Simulation summary

Al8Mo11ReN24 (Amm2); PBEsol; density 7.08 g/cm³; energy above competing phases -26 meV/atom; states at Fermi level 0.10 per eV per atom
Th$_{2}$CN (No. 166); HSE06; volume 18 Å³/atom
Ta49Ni11Si12 (P422); r2SCAN; net magnetic moment 0.0 μB/atom
vanadium molybdenum carbide V$_{2}$MoC$_{3}$ (No. 12), (1 0 $\bar{1}$) surface plane; r2SCAN; surface energy 1.3 J/m2